tetragonal LaPtGe(110) (I4_1md), 6.1 Å thick; DFT-PBE; electronic density of states near the Fermi level (within about 0.2 eV) 0.712 states/eV per atom
NiB (Cmcm), (100) surface, 5.8 Å film; BLYP; electronic density of states near the Fermi level (within about 0.2 eV) 0.408 states/eV per atom
tetragonal ZrBrCl(100) (P4/nmm), 9.3 Å thick; DFT-PBE; electronic density of states near the Fermi level (within about 0.2 eV) 0.920 states/eV per atom
tetragonal TiTaRuCo(110) (P4mm), 6.4 Å thick; DFT-PBEsol; electronic density of states near the Fermi level (within about 0.2 eV) 0.771 states/eV per atom; spin polarization near the Fermi level 17.33 %; highest spin moment of any atom 0.836 μB
B1 YBi(001), 15.8 Å thick; DFT-PBE; electronic density of states near the Fermi level (within about 0.2 eV) 0.143 states/eV per atom
hexagonal TaTe2 (P6_3/mmc), 2D form, 2-layer stack; DFT-PBE; electronic density of states near the Fermi level (within about 0.2 eV) 0.889 states/eV per atom
body-centered tetragonal In(110), 21.9 Å thick; DFT-PBEsol (remark: doubtful); electronic density of states near the Fermi level (within about 0.2 eV) 0.530 states/eV per atom
orthorhombic TaIrSi2 (Pmn2_1); DFT (LDA); electronic density of states near the Fermi level (within about 0.2 eV) 0.398 states/eV per atom